At the r2SCAN+rVV10//rev-vdW-DF2 level, the step in which adsorbed RuCl4 and adsorbed Al react to give adsorbed RuCl3 and adsorbed AlCl on Ru(0001) (remark: the same calculation in rev-vdW-DF2 missed its lab check; further bonds break past the saddle) shows an E<sub>TS</sub> − E<sub>IS</sub>, with the reactants adsorbed separately as the initial state of 0.39 eV.
According to rev-vdW-DF2, the reaction Mo((CH3)3CN)2(N(CH3)2)2* + O* → Mo((CH3)3CN)2(CH3NCH2)(N(CH3)2)* + OH* on Mo(111) (remark: this method missed its lab check) has an E<sub>TS</sub> − E<sub>IS</sub>, with the reactants adsorbed separately as the initial state of 0.58 eV.
At the rev-vdW-DF2 level, the reaction Ta(CH3)3Cl2* + Al(CH3)2Cl* → Ta(CH3)3Cl* + Al(CH3)2Cl2* on Al-terminated Al3Ta(110) (remark: this method missed its lab check; an adsorbed state has a lower form, perhaps behind a barrier; only an estimate, as no saddle converged; further bonds break past the saddle) shows an E<sub>TS</sub> − E<sub>IS</sub>, with the reactants adsorbed separately as the initial state of 1.05 eV.
At the r2SCAN+rVV10//rev-vdW-DF2 level, the surface reaction Ta(NH<sub>2</sub>)F(ads) + H(ads) → Ta(NH<sub>2</sub>)(ads) + HF(ads) on N-terminated ε-TaN(10-11) (remark: the same calculation in rev-vdW-DF2 missed its lab check; freeing the products takes more than this barrier; a much lower path may exist; a reactant or product has no intact minimum) shows an E<sub>TS</sub> − E<sub>IS</sub>, with the reactants adsorbed separately as the initial state of 3.58 eV.
At the rev-vdW-DF2 level, the step in which adsorbed RhCl(CO)2 and adsorbed AlCl2 react to give adsorbed Rh(CO)2 and adsorbed AlCl3 on Al/Rh-terminated RhAl(110) (remark: this method missed its lab check; close to its periodic image, so may depend on the cell's size; the saddle is only one stage's, and another may be higher; DFT didn't follow the whole path; the top lies below the separated reactants or products) shows an E<sub>TS</sub> − E<sub>IS</sub>, with the reactants adsorbed separately as the initial state of -0.06 eV.
At the optB88-vdW//rev-vdW-DF2 level, the reaction of adsorbed Al(CH<sub>3</sub>CH(CH<sub>2</sub>)CH<sub>3</sub>)2 with adsorbed Ti(CH<sub>3</sub>)Cl<sub>3</sub> to form adsorbed Al(CH<sub>3</sub>CH(CH<sub>2</sub>)CH<sub>3</sub>)2Cl and Ti(CH<sub>3</sub>)Cl<sub>2</sub> on the Al-terminated (110) surface of γ-TiAl (remark: the same calculation in rev-vdW-DF2 missed its lab check; only an estimate, as no saddle converged) shows an E<sub>TS</sub> − E<sub>IS</sub>, with the reactants adsorbed separately as the initial state of 0.47 eV.
According to optB88-vdW//rev-vdW-DF2, CH<sub>3</sub>CH<sub>2</sub>C(O)CHCHC* + O* -> CH<sub>3</sub>CHC(O)CHCHC* + OH* on Rh (211) (remark: the same calculation in rev-vdW-DF2 missed its lab check) has an E<sub>TS</sub> − E<sub>IS</sub>, with the reactants adsorbed separately as the initial state of 1.12 eV.
At the rev-vdW-DF2 level, the reaction MoO2Br2* + Si* → MoO2Br* + SiBr* on Si-terminated hexagonal MoSi2(10-11) (remark: this method missed its lab check) shows an E<sub>TS</sub> − E<sub>IS</sub>, with the reactants adsorbed separately as the initial state of 0.83 eV.
At the optB88-vdW//rev-vdW-DF2 level, TaI* + H* → Ta* + HI* on TaSi<sub>2</sub> (10-12), Si-terminated surface (remark: the same calculation in rev-vdW-DF2 missed its lab check) shows an E<sub>TS</sub> − E<sub>IS</sub>, with the reactants adsorbed separately as the initial state of 2.69 eV.
According to rev-vdW-DF2, the reaction Ir(EtCp)(CO)2* + O* → Ir(CO)2* + cyclo[C(CH2CH3)(O)CHCHCHCH]* on Ir(111) (remark: this method missed its lab check; the saddle is only one stage's, and another may be higher; a lower path, on which other bonds change too, may exist; a much lower path may exist; DFT didn't follow the whole path) has an E<sub>TS</sub> − E<sub>IS</sub>, with the reactants adsorbed separately as the initial state of 1.50 eV.
At the optB88-vdW//rev-vdW-DF2 level, CH<sub>3</sub>N(C)CH<sub>2</sub>CH(CH<sub>3</sub>)O* + O* -> CH<sub>3</sub>N(C)CH<sub>2</sub>CH(CH<sub>2</sub>)O* + OH* on Ni (111) (remark: the same calculation in rev-vdW-DF2 missed its lab check) shows an E<sub>TS</sub> − E<sub>IS</sub>, with the reactants adsorbed separately as the initial state of 1.96 eV.
At the r2SCAN+rVV10//rev-vdW-DF2 level, the reaction Ni(iPr-amd)* + H* → Ni* + HiPr-amd* on Ni-terminated δ-Ni2Si(100) (axes b < a < c) (HiPr-amd: N,N'-diisopropylacetamidine, iPr-amd: N,N'-diisopropylacetamidinate) (remark: the same calculation in rev-vdW-DF2 missed its lab check; the saddle is only one stage's, and another may be higher; DFT didn't follow the whole path) shows an E<sub>TS</sub> − E<sub>IS</sub>, with the reactants adsorbed separately as the initial state of 1.12 eV.